DFT results

Crystal, System, Functional, Remark, Distance from the attacked Si to the leaving O [Å], Distance from the attacked Si to the molecule's F [Å], Distance from the molecule's F to the transferred H [Å], Distance from the leaving O to the transferred H [Å]
compacted SiO₂ glass, "reaction Si-O + HF → Si-F + H-O of one molecule with one Si-O bond, transition structure for scission of a representative 1.62 Å bond in a 139° Si–O–Si bridge, target Si bound to 4 O, departing O to 2 Si", r²SCAN+rVV10, the glass is a bond-switching model; the attacked bond doesn't fully break, 1.79, 2.01, 1.31, 1.07